Computed values

- wurtzite gallium(III) nitride (P6_3mc), substitutional Pd impurity at the Ga site (Pd_Ga), charge 0, spin 3/2, about C3v symmetry, nucleus: Ga with 4 N at 1.94 to 1.95 Å, 3.21 Å from the atom with the most spin, mean of 3 alike: PBEsol on HSE06 geometries (remark: the isotropic part lacks core polarization) isotropic hyperfine parameter a(⁶⁹Ga) -4.24 MHz, dipolar hyperfine coupling T(⁶⁹Ga) (A∥ = A_iso + 2T) 0.99 MHz